Computed values

Formula & Symmetry & Method & Remark & Result \\
\hline
Bi$_{2}$Ca & Cmcm, no. 63 & r2SCAN + SOC & The undoped crystal's own electrons and holes change the coefficient by 10 μV/K or more up to 10²¹ per cm³ at 300 K, up to 10²¹ at 600 K and up to 10²¹ at 900 K, and the second set's often at heavier doping and lower temperature too. Those values, of which some even have their sign reversed, hang on the overlap, and on giving electrons and holes the same relaxation time. r2SCAN can close a real gap & S$_{c}$ (undoped, 300 K) -27 μV/K; S$_{c}$ (undoped, 600 K) -40 μV/K; S$_{c}$ (undoped, 900 K) -43 μV/K \\
lithium arsenide (Li$_{3}$As) & P6$_{3}$/mmc, no. 194 & HSE06 + SOC & - & undoped Seebeck coefficient at 600 K -461 μV/K; undoped Seebeck coefficient at 900 K -326 μV/K \\
Ag$_{2}$CdSnTe$_{4}$ & I$\bar{4}$2m, no. 121 & HSE06 + SOC & - & intrinsic S$_{aa}$(300 K) -452 μV/K; intrinsic S$_{aa}$(600 K) -234 μV/K; intrinsic S$_{aa}$(900 K) -158 μV/K; S$_{c}$ (undoped, 300 K) -464 μV/K; S$_{c}$ (undoped, 600 K) -228 μV/K; S$_{c}$ (undoped, 900 K) -128 μV/K \\
antimony tritelluride (Sb$_{2}$Te$_{3}$) & P$\bar{3}$m1, no. 164 & r2SCAN + SOC & The undoped crystal's own electrons and holes change the coefficient by 10 μV/K or more up to 10¹⁸ per cm³ at 300 K, up to 10¹⁹ at 600 K and up to 10²⁰ at 900 K, and the second set's often at heavier doping and lower temperature too. Those values hang on the gap, and on giving electrons and holes the same relaxation time. r2SCAN usually makes a gap too narrow. HSE06 gives these bands a gap of 0.16 eV & intrinsic S$_{aa}$(300 K) -38 μV/K; intrinsic S$_{aa}$(600 K) -34 μV/K; intrinsic S$_{aa}$(900 K) -25 μV/K; S$_{c}$ (undoped, 300 K) 204 μV/K; S$_{c}$ (undoped, 600 K) 228 μV/K; S$_{c}$ (undoped, 900 K) 163 μV/K \\
Na2AuSb & Cmcm & r2SCAN + SOC & The undoped crystal's own electrons and holes change the coefficient by 10 μV/K or more up to 10¹⁹ per cm³ at 600 K and up to 10¹⁹ at 900 K, and the second set's often at heavier doping and lower temperature too. Those values, of which some even have their sign reversed, hang on the gap, and on giving electrons and holes the same relaxation time. r2SCAN usually makes a gap too narrow. HSE06 gives these bands a gap of 0.53 eV & intrinsic S$_{aa}$(300 K) -128 μV/K; intrinsic S$_{aa}$(600 K) -172 μV/K; intrinsic S$_{aa}$(900 K) -160 μV/K; thermoelectric power of the undoped crystal parallel to the b axis at room temperature -257 μV/K; thermoelectric power of the undoped crystal parallel to the b axis at 600 K -153 μV/K; thermoelectric power of the undoped crystal parallel to the b axis at 900 K -76 μV/K \\
Ba2SrCaTe4 & P2/m & HSE06 + SOC & - & undoped Seebeck coefficient at 900 K -273 μV/K \\
As$_{2}$LaP$_{3}$ & P2$_{1}$/m, no. 11 & r2SCAN + SOC & The undoped crystal's own electrons and holes change the coefficient by 10 μV/K or more up to 10²⁰ per cm³ at 300 K, up to 10²⁰ at 600 K and up to 10²⁰ at 900 K, and the second set's often at heavier doping and lower temperature too. Those values, of which some even have their sign reversed, hang on the overlap, and on giving electrons and holes the same relaxation time. r2SCAN can close a real gap. HSE06 gives these bands a gap of 0.09 eV & zero-doping Seebeck coefficient at room temperature in the third most conductive principal direction -46 μV/K; zero-doping Seebeck coefficient at 600 K in the third most conductive principal direction -75 μV/K; zero-doping Seebeck coefficient at 900 K in the third most conductive principal direction -92 μV/K \\
monoclinic germanium phosphide & C2/m, no. 12 & HSE06 + SOC & - & Seebeck coefficient S of the undoped material in its most conductive direction at 600 K 604 μV/K; Seebeck coefficient S of the undoped material in its most conductive direction at 900 K 385 μV/K; intrinsic thermopower along the second most conductive direction at 600 K -307 μV/K; intrinsic thermopower along the second most conductive direction at 900 K -212 μV/K; zero-doping Seebeck coefficient at 600 K in the third most conductive principal direction -957 μV/K; zero-doping Seebeck coefficient at 900 K in the third most conductive principal direction -747 μV/K \\